Simulation summary

m-HfO2, Ti_i center, spin-polarized, total moment 0 μB at charge state +4 and 1 μB at charge state +3
functional: DD-r²SCAN
remark: the host also self-traps holes; such barriers missed their lab check, and real ones can be far lower
classical hole capture barrier at charge +3 from the configuration coordinate diagram: 0.27 eV
Marcus hole-capture barrier, q = +3: 0.22 eV